Calculated properties

PET-MAD-S 1.6 (machine-learned potential) gives Al4BAs4Sb (R3m) a G_VRH of 39.60 GPa, a Young's modulus (Voigt–Reuss–Hill average) of 99.90 GPa, an elastic stiffness coefficient c11 of 118.7 GPa, an elastic stiffness coefficient c12 of 42.18 GPa, an elastic stiffness coefficient c13 of 37.66 GPa and an elastic stiffness coefficient c33 of 159.7 GPa.